First-principles data

DFT-r2SCAN predicts that the Be$_{Si}$–Ge$_{Si}$ complex in 4H-SiC (4H phase, q = -2, Si lattice site with 4 Si–C distances of 1.89–1.90 Å) (remark: such values missed their lab check) has a C 1s initial-state CLS (binding-energy scale, perfect-crystal reference) of one atom at a distance of 3.4 Å from the defect centre of -0.62 eV, a Si 2p binding-energy shift from the defect-free crystal in the initial-state approximation (average of 4 atoms 4.0 Å from the defect center) of -0.92 eV and a Si 2p initial-state CLS (binding-energy scale, perfect-crystal reference) of one atom at a distance of 4.5 Å from the defect centre of -0.93 eV.